First-principles data

According to SG4, a (10-10)-oriented CaMgAl surface [P-62m] (slab thickness = 20.3 Å) has a work function of 3.01 eV.
At the rVV10 level, an isolated sheet of Hf<sub>2</sub>ZrS<sub>2</sub>Se<sub>4</sub> [C2/m] (layer number N = 1) shows a cleavage energy of 0.37 J/m².
At the PBEsol level, a (001)-oriented Nb<sub>3</sub>CN<sub>2</sub> surface [Immm] (slab thickness = 9.4 Å) shows a surface energy of 2.12 J/m².
At the r2SCAN+rVV10 level, silicon substituting for gallium (site 1 of 4) in Ga<sub>4</sub>P<sub>3</sub>As [Pm] (sublattice concentration 1/16) (remark: doubtful: it includes the strain energy of another functional's geometry) shows a substitution energy of 1.05 eV.
According to HSEsol, AlZnCu2Te4 [I-42m, no. 121] has a density of states within about 0.4 eV of the Fermi level of 0.362 states/eV per atom.
According to LDA, the (101) surface of MgSc3Fe2 [P4/mmm] (11.9 Å film) has a largest spin moment on one atom of 2.342 μB.
According to HSE06, gold substituting for zinc (site 2 of 3) in Ca<sub>2</sub>Pt<sub>3</sub>PdZn<sub>4</sub> [P-4m2] (sublattice concentration 1/16) (remark: doubtful: it includes the strain energy of another functional's geometry) has a substitution energy of 0.63 eV.
According to WC, a (100)-oriented Ca<sub>2</sub>AgIn surface [Pmma] (slab thickness = 10.5 Å) (remark: doubtful: it includes the strain energy of another functional's geometry) has a surface energy of 0.70 J/m².
According to HSE06, Hf2ZrAuN [P4/mmm] has a volume of 17.1 Å³ per atom.
At the HSE06 level, a neutral arsenic-site vacancy (site 1 of 5) in In<sub>4</sub>Ga<sub>2</sub>As<sub>5</sub>Sb [P1] (24-site supercell) shows a calculated gap between filled and empty levels of 0.000 eV.
According to HSE06, Mn<sub>3</sub>Ni<sub>2</sub> [P4/mmm] has a density of states within about 0.2 eV of the Fermi level of 0.156 states/eV per atom, a spin polarisation near the Fermi level of 60.52 % and a largest spin moment on one atom of 4.097 μB.
At the rigid-ion Morse (force field) level, NiSiO<sub>3</sub> [C2/c] shows a volume of 11.0 Å³ per atom.
According to r2SCAN, Pb substituting for Mo in beta-MoGe2 [I4/mmm] (11.1% Pb) has a density of states within about 0.4 eV of the Fermi level of 0.300 states/eV per atom.
According to HSE06, a (1 0 0)-oriented Sr2CoWO6 surface [I4/m] (8.3 Å thick) (remark: not the ground state) has a net magnetic moment of 0.30 μB per atom.
According to r2SCAN+SOC, a neutral magnesium-site vacancy (next to 6 Mg, 4 Pt and 2 Zr) in Mg<sub>3</sub>ZrPt<sub>2</sub> [Pmc2<sub>1</sub>] (24-atom host supercell, chemical potentials taken from the elemental phases) (remark: doubtful: it includes the strain energy of another functional's geometry) has a formation energy of 1.60 eV.
At the HSE03 level, Mg<sub>2</sub>Cd<sub>3</sub>S<sub>3</sub>Se<sub>2</sub> [Imm2] shows a calculated widest gap near the Fermi level of 2.153 eV and a calculated gap between filled and empty levels of 2.153 eV.
At the LDA level, a (001)-oriented Fe<sub>2</sub>Co surface [Fmmm] (slab thickness = 11.9 Å) shows a calculated band gap of 0.00 eV.
According to mTASK, neutral tellurium on the selenium site (next to 3 Mo) in a sheet of WMo<sub>2</sub>Se<sub>3</sub>Te<sub>3</sub> (27-site supercell) has a calculated widest gap near the Fermi level of 1.508 eV and a calculated gap between filled and empty levels of 1.508 eV.
According to r2SCAN, Be<sub>3</sub>Mn<sub>4</sub>Si<sub>3</sub>O<sub>12</sub>Se [P-43n] (remark: not the ground state) has a formation energy of -2.60 eV per atom.
According to WC, a (110)-oriented Rb<sub>2</sub>PdCl<sub>3</sub>I surface [Amm2] (slab thickness = 4.1 Å) has a calculated smallest direct gap of 1.772 eV.
According to SOGGA11, Zn substituting for Ga (4-fold site) in Y2PdGa2 [C2/m] (8.33% Zn) has a density of states within about 0.4 eV of the Fermi level of 0.682 states/eV per atom.
At the v2-sregTM level, Be<sub>4</sub>B [P4/nmm] shows a density of states within about 0.4 eV of the Fermi level of 0.089 states/eV per atom.
According to r2SCAN, a (100)-oriented YCuS<sub>2</sub> surface [Pnma] (slab thickness = 19.9 Å) has a surface energy of 0.62 J/m².
According to PBEsol+D3(BJ), a (0001)-oriented Au surface [R-3m] (slab thickness = 7.1 Å) (remark: doubtful) has a work function of 5.31 eV. As measured, Au (phase not stated) has a work function of 5.1 eV (measured in UHV).
At the LDA level, neutral fluorine at an interstitial site in MgNi<sub>2</sub>O<sub>4</sub> [C2/m] (28-atom host supercell, chemical potentials taken from the elemental phases) (remark: doubtful: it includes the strain energy of another functional's geometry) shows a formation energy of -2.42 eV.
According to HSE06, Cs<sub>3</sub>KV<sub>4</sub>N<sub>8</sub> [P-4m2] has a volume of 17.6 Å³ per atom.
According to LAK, Sn2BO3Cl [P321] has a hole mass (harmonic mean over directions) of 1.132 m_e.
According to SevenNet-0 (machine-learned potential), a neutral silicon-site vacancy in MoSiC<sub>2</sub> [R3m] (28-atom host supercell, chemical potentials taken from the elemental phases) has a formation energy of 4.89 eV.
At the PBEsol level, platinum substituting for cobalt in CoCuIn [Cmcm] (sublattice concentration 1/8) shows a lattice constant a of 4.045 Å, a lattice constant b of 8.459 Å, a lattice constant c of 5.059 Å, a mean distance from the doped site to its 12 nearest neighbours of 2.759 Å and a change in volume per atom of 1.449 %.
At the evGW0@r2SCAN level, AgCd<sub>2</sub>GaTe<sub>4</sub> [I-42m] shows a calculated widest gap near the Fermi level of 1.265 eV and a calculated gap between filled and empty levels of 1.265 eV.
According to PET-OMat-S (machine-learned potential), a (001)-oriented Ti<sub>4</sub>O<sub>5</sub> surface [I4/m] (slab thickness = 4.1 Å) has a surface energy of 0.76 J/m².
According to r2SCAN, Mn<sub>4</sub>Co<sub>8</sub>PbSb<sub>3</sub> [Pm-3m] has a density of 9.742 g/cm³, a mean distance to the nearest neighbour of 2.570 Å, a lattice constant a of 5.994 Å, a mean distance from Pb to its 8 nearest neighbours of 2.646 Å and a mean distance from Sb to its 8 nearest neighbours of 2.579 Å.